Simulation summary

When Ga₂Li (Fm3̄m, No. 225) is calculated with DFT-PBEsol, the volume is 16.8 Å3/atom.

When cadmium difluoride (P4₂/mnm, No. 136) is calculated with DFT-PBEsol, the theoretical density is 5.430 g/cm^3, the nearest-neighbor distance averaged over all atoms is 2.222 angstrom, the a-axis length is 5.118 angstrom, the length of lattice vector c is 3.512 angstrom and the mean Cd-site bond distance (CN = 6) is 2.237 angstrom. In experiments on CdF2 (Fm-3m), the density is 6.33 g/cm³ (298 K).